Calculated properties

amorphous mixed oxide of indium, gallium and zinc in the atomic proportions 2:3:1, Zn atom (bonded to 4 O; 3.05 Å from the defect) at an O vacancy holding two H (charge +2; as one H on metal and a hydroxyl; the missing O was bonded to 2 In and 1 Ga; nearest metals Ga at 1.8 Å, In at 2.1 Å, In at 2.5 Å, Ga at 2.9 Å and Zn at 3.1 Å) by HSE06 on r²SCAN geometries (remark: such values missed their lab check; a learned potential made the glass; the sign means little, as η is near 1) => QCC C_Q for Zn-67 -25.7 MHz
indium zinc oxide (amorphous, 1 In per 2 Zn), Zn atom (bonded to 4 O; 2.85 Å from the defect) at an O vacancy holding one H (charge +1; as H on metal; the missing O was bonded to 2 In and 2 Zn; nearest metals Zn at 1.9 Å, In at 2.0 Å, Zn at 2.3 Å, In at 2.4 Å and Zn at 3.3 Å) by LAK on r²SCAN geometries (remark: such values missed their lab check; a learned potential made the glass) => QCC C_Q for Zn-67 29.9 MHz
amorphous In-Ga-Zn oxide (In:Ga:Zn = 1:1:2), Zn atom (bonded to 4 O; to 5 O without the defect; 2.43 Å from the defect) at an O vacancy (charge +2; the missing O was bonded to 1 Ga and 3 Zn; nearest metals Zn at 1.7 Å, Zn at 2.4 Å, Ga at 2.4 Å, Zn at 3.0 Å and Ga at 3.3 Å) by LAK on r²SCAN geometries (remark: such values missed their lab check; a learned potential made the glass; includes a lasting rearrangement of the glass) => QCC C_Q for Zn-67 -21.3 MHz
indium zinc oxide (amorphous, 1 In per 3 Zn), Zn atom (bonded to 4 O at 1.92 to 1.99 Å) (the higher in coupling of 2 such), defect-free, quenched sample 6 by HSE06 on r²SCAN geometries (remark: such values missed their lab check; a learned potential made the glass) => QCC C_Q for Zn-67 19.8 MHz
amorphous Ga-Zn oxide (Ga:Zn = 1:2), Zn atom (bonded to 4 O; 2.46 Å from the defect) at interstitial H (charge -1; as a hydroxyl; nearest metals Zn at 2.5 Å, Ga at 2.5 Å, Zn at 2.6 Å, Ga at 2.7 Å and Zn at 2.8 Å) by r2SCAN (remark: such values missed their lab check; a learned potential made the glass; it may ionize in a larger cell; metals trap two of the electrons, and in HSE06 such forms are almost never as stable as charge +1) => QCC C_Q for Zn-67 -18.8 MHz, asymmetry parameter η of the electric field gradient tensor 0.56
amorphous mixed oxide of indium, gallium and zinc in the atomic proportions 2:1:3, Zn atom (bonded to 4 O; 3.39 Å from the defect) at interstitial H (charge -1; as H on metal; nearest metals Zn at 1.7 Å, In at 1.9 Å, Zn at 2.9 Å, Zn at 3.4 Å and Ga at 3.5 Å) by r2SCAN (remark: such values missed their lab check; a learned potential made the glass; usually not the lowest form at this charge; includes a lasting rearrangement of the glass; the sign means little, as η is near 1) => QCC C_Q for Zn-67 -24.1 MHz, asymmetry parameter η of the electric field gradient tensor 0.92
amorphous mixed oxide of indium, gallium and zinc in the atomic proportions 1:1:4, Zn atom (with a share of the trapped electrons; neighbours O at 1.93, 2.07 and 2.08 Å; nearest metal Zn at 2.59 Å; 1.62 Å from the defect) at an O vacancy (charge 0; the missing O was bonded to 4 Zn; nearest metals Zn at 1.6 Å, Zn at 1.7 Å, Zn at 1.8 Å, Zn at 1.8 Å and Ga at 3.5 Å) by r2SCAN (remark: such values missed their lab check; a learned potential made the glass) => QCC C_Q for Zn-67 -15.4 MHz, asymmetry parameter η of the electric field gradient tensor 0.84
gallium zinc oxide (amorphous, 1 Ga per 1 Zn), Zn atom (bonded to 4 O at 1.88 to 2.01 Å), defect-free, quenched sample 3 by HSE06 on r²SCAN geometries (remark: such values missed their lab check; a learned potential made the glass) => QCC C_Q for Zn-67 -18.7 MHz